DFT results

molybdenum (110) (clean starting surface, added bromine coverage 7.2 nm⁻²), recoil ejection of Br from the surface, kick along the outward normal to the Br atom, which has 3 Br-Mo bonds to the surface and is outermost, 0.84 nm² cell at 0 K, one trajectory after a recoil of 3.983 eV
functional: r²SCAN molecular dynamics
remark: the fragment may still share charge with the slab where its flight was stopped
sphere-integrated magnetic moment on the Br after 17.1 fs: 0.00 Bohr magnetons
sphere-integrated magnetic moment on the Br after 37.1 fs: 0.00 Bohr magnetons
sphere-integrated magnetic moment on the Br after 60.4 fs: 0.00 Bohr magnetons
sphere-integrated magnetic moment on the Br after 82.91 fs: 0.00 Bohr magnetons
sphere-integrated magnetic moment on the Br after 114.22 fs: 0.00 Bohr magnetons
sphere-integrated magnetic moment on the Br after 149.69 fs: 0.27 Bohr magnetons